Calculated properties

Within DFT-r2SCAN, an O atom (bonded to 2 In and 2 Zn at 2.04 to 2.21 Å) in low-density a-InGaZnO4 model with ρ = 5.53 g·cm⁻³ (pristine, quenched model 2) (remark: such values missed their lab check; a learned potential made the glass) is found to have a NQCC C_Q for ¹⁷O of 0.91 MHz and a quadrupolar asymmetry of 0.58.